MgZn3O4 (space group Pmm2, no. 25), at 10 GPa / DFT (PBE) / volume: 11.5 Å³/atom
B3N2P (space group Imm2, no. 44), +1.6% uniaxial strain along [100] / GFN1-xTB (tight binding) (remark: doubtful) / hole mass (harmonic mean over directions): 0.472 m_e